First-principles data

monoclinic ZrO2 [P21/c], Ge on Zr's site, charge -1, spin 1/2, about C1 symmetry, nucleus: Ge with 3 O at 1.84 to 1.87 Å, part of the defect and with the most spin / HSE06 (remark: this charge is never the stable one; the isotropic part lacks core polarization) / isotropic ⁷³Ge hyperfine coupling a -1073 MHz / axial ⁷³Ge hyperfine coupling b (A∥ = a + 2b) -15.7 MHz
amorphous In-Ga-Zn oxide (In:Ga:Zn = 3:2:1), Ga atom (neighbours O at 1.82, 1.85, 1.87 and 1.88 Å; nearest metal In at 3.04 Å), defect-free, quenched sample 1 / r²SCAN ΔSCF (remark: not checked against measurements; a learned potential made the glass) / core-level Ga 2p binding-energy shift (relative to its element's mean in the defect-free film) -0.02 eV
bare TiN(100), bis(ethylbenzene)molybdenum adsorbed on a full inhibitor layer of trimethoxy(propyl)silane (bound by Si(nPr)(OMe)3 → SiC5H13O2* + CH3O*; 1.7 per nm²), 1.78 nm² cell / transition-state theory on r²SCAN+rVV10 (remark: not checked against measurements; with estimated vibrations) / log10 of the rate constant of molecular desorption in s⁻¹ (150 °C) 12.2
CH3C(CH2)C(CH3)CH3 adsorbed on Al-terminated RuAl(100) / rev-vdW-DF2 / shortest bond from adsorbate C to surface Al 2.17 Å / longest C-C bond length within the adsorbate 1.52 Å
bare Ru(0001), tricarbonyl(trimethylenemethane)ruthenium adsorbed on a full inhibitor layer of butanal (bound by butanal → C4H7O* + ½ H2; 3.8 per nm²), less one molecule per cell,, 1.57 nm² cell / rev-vdW-DF2//r²SCAN+rVV10 (remark: not checked against measurements) / molecular adsorption energy (negative if bound) -0.35 eV
aqueous [Cu(C2H4N4)(H2O)2]⁺ ion, T-shaped, singlet, ligand bound by 1 ring N, protonated at ring N; ligand, in any protonation state: 3-amino-1,2,4-triazole / ωB97M-V/SMD//B3LYP-D4 with no outer waters / Wiberg bond order from Cu to the ligand's ring N 0.28 / lowest Wiberg bond order from Cu to water 0.05 / highest Wiberg bond order from Cu to water 0.17
cubic diamond (C), point defect Hf_C, charge q = 0, n_def = 1×10²⁰ cm⁻³ / PBEsol (partly with r²SCAN force constants) + T-matrix and Boltzmann transport (remark: the same calculation in r2SCAN missed its lab check; from a small supercell, whose images affect the defect strongly) / mean phonon-defect scattering rate from the mass change alone (4 THz) 27 ns⁻¹ / mean phonon-defect scattering rate from the mass change alone (6 THz) 1400 ns⁻¹ / mean phonon-defect scattering rate from the mass change alone (8 THz) 230 ns⁻¹ / mean phonon-defect scattering rate from the mass change alone (12 THz) 73 ns⁻¹ / mean phonon-defect scattering rate from the mass change alone (16 THz) 55 ns⁻¹ / mean phonon-defect scattering rate from the mass change alone (24 THz) 80 ns⁻¹
the gas-phase dissociation HfCp2F → HfCp2 + F / r²SCAN-D4//ωB97X-D3(BJ) (remark: not checked against measurements; a ground state's spin is unsure) / bond dissociation energy at 0 K 6.83 eV
baddeleyite-type HfO2, point defect C_O, O site type: 4 × Hf at mean 2.20 Å, spin polarization 0 μB at q = 0 and 1 μB at q = -1 / HISS (remark: one charge is never the lowest (negative U); a lower electronic state was found; one vibration describes it poorly; such values missed their lab check) / Huang Rhys factor (charge 0, from the geometry of charge -1) 48 / effective phonon energy (charge 0, along the 0/-1 configuration coordinate) 40 meV / effective phonon energy (charge -1, along the 0/-1 configuration coordinate) 31 meV
InGaZnO4 (R3m) with Zr on 6.25% of the In sites (7.7×10²⁰ cm⁻³), crystal with Ga and Zn in separate layers, periodic array of neutral dopants, at the undoped r2SCAN lattice, no spin-orbit coupling / LAK on r²SCAN geometries (remark: not checked against measurements) / dopant scattering potential for electrons (rms matrix element times cell volume, between states 0.60 Å⁻¹ apart and 1.09 eV from the band edge) 38 eV Å³
Mo3Al [Pm-3n], neutral Mo vacancy, removed Mo referred to the pure element / r²SCAN+rVV10 on rescaled r²SCAN geometries (remark: not checked against measurements) / defect formation energy 3.5 eV
bilayer of PtSSe (S-Pt-Se from the bottom) on H-MoTe2 in AbA CaB stacking, anion positions in capital letters, lowest plane first, strained to remove the lattice mismatch / rev-vdW-DF2 with spin-orbit coupling (remark: not checked against measurements) / valence band maximum relative to the vacuum above (at K) -4.677 eV / share of the valence band maximum on layer 1 from the bottom 94 % / share of the valence band maximum on layer 2 from the bottom 6 % / conduction band minimum relative to the vacuum above (at 0.73 of the way from Γ to K) -4.398 eV / share of the conduction band minimum on layer 1 from the bottom 5 % / share of the conduction band minimum on layer 2 from the bottom 95 %